r2SCAN run on orthorhombic SnSr2Zn5 (space group No. 63), 119Sn Mössbauer parameters finished: tin isomer shift referenced to SnO2 or CaSnO3 = 1.95 mm/s, Sn quadrupole splitting = 0.84 mm/s, principal component of the electric field gradient at the tin site = -10.1 ×10²¹ V/m², η_Q(Sn) = 0.06
HSE06 run on C11H6Li2N6O (space group Ima2) finished: theoretical VBM–CBM gap = 4.06 eV
r2SCAN run on KGdGe2O6 (space group C2/c) finished: average Bader charge of K = 0.86 e, average Bader charge of Gd = 2.21 e, average Bader charge of Ge = 2.48 e, average Bader charge of O = -1.34 e
r²SCAN+rVV10 run on orthorhombic Ce2KSe4 (space group No. 74) finished: occupied Se 4p band centre relative to E_F = -2.05 eV
r2SCAN run on SrRu2Si2 (space group I4/mmm) finished: DOS at the Fermi level = 0.36 per eV per atom
r2SCAN run on Zr6RuPd (space group I4/mmm) finished: principal component of the electric field gradient at the ruthenium site = -6.95 ×10²¹ V/m², η_Q(Ru) = 0.00, Ru quadrupolar coupling constant C_Q (absolute value) = 77.3 MHz, highest Ru NQR frequency = 23.2 MHz, principal component of the electric field gradient at the palladium site = -2.72 ×10²¹ V/m², η_Q(Pd) = 0.00
r2SCAN run on orthorhombic GaRh2Y2 (space group No. 71) finished: mean imaginary part of the interband dielectric function from 800 to 2500 nm = 32
r²SCAN+rVV10 run on triclinic C11H13ClN2O (space group No. 2) finished: C45 = 1.6 GPa, C46 = 0.6 GPa, C56 = -0.1 GPa